First-principles data

At the LDA level, WCu2Ni (P4/mmm) (on the lattice of WRu2Ni) shows a density of states within about 0.2 eV of the Fermi level of 1.801 states/eV per atom, a mean Fermi velocity of 1.770 10⁵ m/s, a spin polarisation near the Fermi level of -7.35 % and a largest spin moment on one atom of 0.603 μB.
At the N12 level, PdPt3Zn4 (P4/mmm) (on the lattice of PdAu3Zn4) shows a density of states within about 0.2 eV of the Fermi level of 0.462 states/eV per atom.
According to rSCAN, NbWC (P4/nmm) has a density of states within about 0.2 eV of the Fermi level of 0.467 states/eV per atom.
According to LDA, Ni4ZnAl3 (P4/mmm) has a density of states within about 0.2 eV of the Fermi level of 0.450 states/eV per atom.